Simulation summary

Q: What does DFT-PBEsol give for intermetallic TiTaVRh (F4̄3m, no. 216)?
A: The density of states within about 0.2 eV of the Fermi level is 0.981 states/eV per atom, the mean Fermi velocity is 2.740 10⁵ m/s, the shear modulus (Hill average) is 70.62 GPa, the Young's modulus (Hill average) is 190.5 GPa, the elastic constant C11 is 339.3 GPa and the elastic constant C12 is 145.1 GPa.

Task: estimate the r2SCAN+SOC result for intermetallic Ta₃Mg (P4/mmm, no. 123) (lattice parameters set to Ta₃In values).
Answer: density of states within about 0.2 eV of the Fermi level 0.803 states/eV per atom and mean Fermi velocity 3.543 10⁵ m/s

Task: estimate the AM05 result for intermetallic VCr₇ (I4/mmm, no. 139).
Answer: density of states within about 0.2 eV of the Fermi level 0.605 states/eV per atom

Task: estimate the N12 result for intermetallic Ta₃Sn (P4/mmm, no. 123).
Answer: density of states within about 0.2 eV of the Fermi level 0.844 states/eV per atom and mean Fermi velocity 3.103 10⁵ m/s

Q: What does r2SCAN+SOC give for the ruthenium platinum phosphide RuPtP (F4̄3m, no. 216)?
A: The density of states within about 0.2 eV of the Fermi level is 0.334 states/eV per atom and the mean Fermi velocity is 8.559 10⁵ m/s.

Task: estimate the optB86b-vdW result for intermetallic Au₄AgIn (C2/m, no. 12) (+1.6% [001] uniaxial strain).
Answer: density of states within about 0.2 eV of the Fermi level 0.324 states/eV per atom

Q: What does DFT-PBEsol give for C15 ZrCo₂ (Fd3̄m, no. 227)?
A: The density of states within about 0.2 eV of the Fermi level is 1.233 states/eV per atom, the Drude plasma energy (mean over directions) is 3.880 eV and the resistivity times mean free path, ρλ (mean over directions) is 8.406 10⁻¹⁶ Ω m².

When unstrained V2O3 (R-3c) is measured, the ordered moment is 1.2 μB (for V).
Task: estimate the optB88-vdW result for corundum vanadium trioxide (under biaxial strain of +1% in the (112̄0) plane).
Answer: density of states within about 0.2 eV of the Fermi level 0.293 states/eV per atom, spin polarisation near the Fermi level 23.17 % and largest spin moment on one atom 1.031 μB

Task: estimate the HSE03 result for the magnesium yttrium aluminum germanide MgYAlGe₂ (P3m1, no. 156).
Answer: density of states within about 0.2 eV of the Fermi level 0.122 states/eV per atom

Task: estimate the DFT-r2SCAN result for intermetallic LaTi₂Zn (P4/mmm, no. 123) (remark: doubtful).
Answer: density of states within about 0.2 eV of the Fermi level 0.791 states/eV per atom and Drude plasma energy (along c) 2.541 eV

Q: What does DFT-HSE06 give for intermetallic AuCa (Cmcm, no. 63)?
A: The density of states within about 0.2 eV of the Fermi level is 0.477 states/eV per atom.

Task: estimate the MS-PBEl result for the iridium germanide IrGe₂ (I4/mcm, no. 140).
Answer: density of states within about 0.2 eV of the Fermi level 0.338 states/eV per atom and energy relative to the Fm-3m structure 83.31 meV/atom

Task: estimate the DFT-HSE06 result for the calcium silver silicide CaAgSi₃ (I4mm, no. 107).
Answer: density of states within about 0.2 eV of the Fermi level 0.196 states/eV per atom

Q: What does DFT-r2SCAN give for intermetallic Pt₃Al (P6̄m2, no. 187)?
A: The density of states within about 0.2 eV of the Fermi level is 0.431 states/eV per atom, the Drude plasma energy (mean over directions) is 6.537 eV, the Drude plasma energy (in the basal plane) is 7.190 eV, the Drude plasma energy (along c) is 4.981 eV, the resistivity times mean free path, ρλ (mean over directions) is 8.880 10⁻¹⁶ Ω m² and the resistivity times mean free path, ρλ (in the basal plane) is 7.092 10⁻¹⁶ Ω m².

Q: What does DFT (LDA) give for Ga₄NP₂As (R3m, no. 160) (6 GPa)?
A: The density of states within about 0.2 eV of the Fermi level is 0.057 states/eV per atom.

Task: estimate the AM05 result for B₄N₂AsP (Pm, no. 6) (4.5 GPa).
Answer: density of states within about 0.2 eV of the Fermi level 0.045 states/eV per atom

Task: estimate the DFT-HSE06 result for InB₃P₂As₂ (P3m1, no. 156).
Answer: density of states within about 0.2 eV of the Fermi level 0.167 states/eV per atom, elastic constant C11 203.0 GPa, elastic constant C12 78.53 GPa, elastic constant C13 4.17 GPa, elastic constant C33 61.98 GPa and elastic constant C44 -7.66 GPa

Task: estimate the r2SCAN+rVV10 result for intermetallic Au₃Zn (P6₃/mmc, no. 194).
Answer: density of states within about 0.2 eV of the Fermi level 0.274 states/eV per atom

Task: estimate the DFT-HSE06 result for the barium silver arsenide BaAg₂As₂ (P4/mmm, no. 123).
Answer: density of states within about 0.2 eV of the Fermi level 0.268 states/eV per atom

Q: What does DFT-PBEsol give for NbPt2Cu (Pmmm)?
A: The density of states within about 0.2 eV of the Fermi level is 0.530 states/eV per atom, the mean Fermi velocity is 5.462 10⁵ m/s, the shear modulus (Hill average) is 99.82 GPa, the Young's modulus (Hill average) is 263.8 GPa, the Poisson's ratio (Hill average) is 0.321 and the longitudinal speed of sound in a polycrystal is 4.945 km/s.

Task: estimate the DFT-r2SCAN result for intermetallic MgYCu₂ (Fm3̄m, no. 225) (lattice parameters set to MgScCu₂ values).
Answer: density of states within about 0.2 eV of the Fermi level 0.708 states/eV per atom and mean Fermi velocity 4.910 10⁵ m/s

Q: What does DFT (LDA) give for intermetallic MnNi₅ (Cmmm, no. 65)?
A: The density of states within about 0.2 eV of the Fermi level is 1.449 states/eV per atom, the spin polarisation near the Fermi level is -11.42 % and the largest spin moment on one atom is 2.882 μB.

Task: estimate the DFT-r2SCAN result for Pt2AgAu (P2/m) (+2% biaxial strain in the (001) plane, other dimensions held).
Answer: density of states within about 0.2 eV of the Fermi level 0.486 states/eV per atom, mean Fermi velocity 6.303 10⁵ m/s, energy relative to the unstrained cell 17.53 meV/atom and mean in-plane stress, positive in tension 8.053 GPa

Q: What does DFT-HSE06 give for AgCuO2 (Pmna) (remark: doubtful: the run may have ended in a false, metastable or unconverged electronic or spin state)?
A: The density of states within about 0.2 eV of the Fermi level is 0.298 states/eV per atom.